Simulation summary

[r2SCAN+rVV10] NaGaGeS4 (P21/c): formation energy from the elements = -0.81 eV per atom
[DFT-r2SCAN] Sm2As4O9 (P-1): formation energy from the elements = -2.21 eV per atom
[r2SCAN+U] AlVW2O8 (P2/c, monoclinic): formation energy from the elements = -2.44 eV per atom
[DFT-r2SCAN] Na2MgHfO4 (P2/m, monoclinic): formation energy from the elements = -2.84 eV per atom
[DFT-r2SCAN] La2Rh2Cd (P4/mbm, tetragonal): formation energy from the elements = -0.67 eV per atom
[DFT-r2SCAN] DyRhBi (P-62m, hexagonal): formation energy from the elements = -0.84 eV per atom
[HSEsol] RhZn8Si7Sb16 (I-4, tetragonal): formation energy from the elements = -0.01 eV per atom
[r2SCANh] CaPb7Zr4Ti4O24 (Fmm2, orthorhombic): formation energy from the elements = -2.72 eV per atom
[r2SCAN+D4] orthorhombic antimony selenide: formation energy from the elements = -0.29 eV per atom; vs measured: formation enthalpy -128.7 kJ/mol (298.15 K, weighted average of two determinations, calorimetry)
[DFT-PBEsol] Ta2CrB2 (P4/mbm): formation energy from the elements = -0.75 eV per atom
[HSEsol] CuHg2BSe4 (I-4): formation energy from the elements = -0.27 eV per atom
[r2SCAN+rVV10] ZrIn31Sn16S16 (P2, monoclinic): formation energy from the elements = -0.29 eV per atom
[r2SCAN+rVV10] Ni2HfGa (Fm-3m): formation energy from the elements = -0.57 eV per atom
[DFT-r2SCAN] TiZn3Ga3 (R-3m, rhombohedral): formation energy from the elements = -0.22 eV per atom
[DFT-r2SCAN] Ni2CuIn (I4/mmm): formation energy from the elements = -0.07 eV per atom
[DFT-r2SCAN] Ba2Nb5O9 (P4/mmm, tetragonal): formation energy from the elements = -2.83 eV per atom